First-principles data

## Ge(100)(2×1) with two H atoms per dimer (one on each Ge), etch step (*Ge)2(*GeH)GeF + HCl(g) → (*Ge)(*GeH)GeClF + *GeH (HCl breaking the Ge-Ge back bond), 1.28 nm² surface cell
RPBE//r²SCAN+rVV10 results
remark: not checked against measurements
energy change on adsorption of the intact reactant (negative if bound): 0.03 eV
product energy minus the sum of the isolated reactant energies: 0.36 eV

## otherwise H-covered Si(110), reaction SiH2I2(g) → SiH2I* + I* (dissociative adsorption) at two bonded surface atoms (bare Si and bare Si), 1.25 nm² cell
HSE06-D3(BJ)//r²SCAN+rVV10 with a ωB97M-V cluster correction results
remark: not checked against measurements
energy of adsorption before reaction, with negative values for bound states: -0.78 eV
reaction energy with the separated reactants as the zero of energy, to the product: -2.90 eV

## α-cristobalite SiO2(101) with 4.9 single silanols per nm², reaction O-SiMe2(NMe2)* + NH2 → O-SiMe(NMe2)(CH2)* + NH3 (hydrogen abstraction by a radical; following O-H* + SiMe2(NMe2)2 → O-SiMe2(NMe2)* + HNMe2; the grafted Si is bonded to one O of the surface), 1.63 nm² cell
HSE06-D3(BJ)//r²SCAN+rVV10 results
remark: not checked against measurements
energy of adsorption before reaction, with negative values for bound states: -0.22 eV
E(separated products) − E(separated reactants): -0.28 eV
reaction energy excluding product desorption (separated reactants to adsorbed products): -0.42 eV
product desorption energy: 0.13 eV

## Si₀.₅Ge₀.₅(100)-(2×1) slab with every dimer atom bonded to a single F, etch step F2(g) → F (on a further Ge and a further Si) + F (on the site's own Si), with the surface's Ge-Si parted (the first reaction of F2 near the Si-Ge dimer bond of (*Ge)2(*GeF)SiF), one Ge at the site coordinated before the step to F at 1.74 Å and Si at 2.40, 2.41 and 2.46 Å, 1.22 nm² simulation cell
rev-vdW-DF2//r²SCAN+rVV10 results
remark: not checked against measurements; one random arrangement of the alloy
energy of adsorption before the reaction step (negative if bound): -0.13 eV
reaction energy with the separated reactants as the zero of energy: -6.68 eV

## β-phase Si₃N₄(0001) with surface group densities of 6.0 nm⁻² (NH₂) and 6.0 nm⁻² (NH), reaction N-H* + ZnEt2 → N-ZnEt* + C2H6 (first ligand exchange), 1.50 nm² surface cell
ωB97M-V//r²SCAN+rVV10 with a CCSD(T) cluster correction results
remark: not checked against measurements
energy of adsorption before reaction, with negative values for bound states: -0.81 eV
E(separated products) − E(separated reactants): -1.03 eV
reaction energy excluding product desorption (separated reactants to adsorbed products): -1.32 eV
product desorption energy: 0.29 eV

## hydroxylated β-Ga₂O₃(010) with 5.8 terminal and 5.8 bridging OH/nm², reaction O-GaMe2* + N2O → O-GaMe(OMe)* + N2 (oxidant's insertion; following O-H* + GaMe3 → O-GaMe2* + CH4; the grafted Ga is bonded to one O and one OH of the surface), 1.37 nm² surface cell
RPBE//r²SCAN+rVV10 results
remark: not checked against measurements
energy of adsorption before reaction, with negative values for bound states: 0.31 eV
E(separated products) − E(separated reactants): -2.57 eV
energy change from the separated reactants to the separated products, at the energetically preferred site found: -2.77 eV
reaction energy excluding product desorption (separated reactants to adsorbed products): -2.24 eV
product desorption energy: -0.32 eV

## 4H-SiC(0001), with one OH on each top Si atom, reaction O-H* + HfCl4 → O-HfCl3* + HCl (first ligand exchange), 0.98 nm² surface cell
rev-vdW-DF2//r²SCAN+rVV10 results
remark: not checked against measurements; on the hexagonally stacked one of this polytype's two terraces
energy of adsorption before reaction, with negative values for bound states: -0.84 eV
E(separated products) − E(separated reactants): -0.84 eV
reaction energy excluding product desorption (separated reactants to adsorbed products): -1.19 eV
product desorption energy: 0.35 eV

## amorphous HfO₂ at zero adsorbate coverage, etch step Cl2(g) → Cl (on 1 Hf and 1 O) + Cl (on 1 Hf) (Cl2 breaking its Cl-Cl bond), 1.19 nm² surface cell
HSE06-D3(BJ)//r²SCAN+rVV10 results
remark: not checked against measurements; one patch of a glass that a learned potential made
energy of adsorption before the reaction step (negative if bound): -0.74 eV
reaction energy with the separated reactants as the zero of energy: -1.54 eV